Crystal, Space group, System, Method, Remark, a_iso(¹¹B) [MHz], ¹¹B anisotropic hyperfine constant b (A∥ = a + 2b) [MHz]
BN, F-43m, "vanadium (V, which isn't a vacancy) on B's site, charge +1, spin 1/2, about D2d symmetry, nucleus: B with 4 N at 1.56 to 1.57 Å, 3.62 Å from the atom with the most spin, mean of 4 alike", r2SCAN on HSE06 geometries, in a test radical the isotropic part was over 25% off the all-electron value, 0.23, 0.60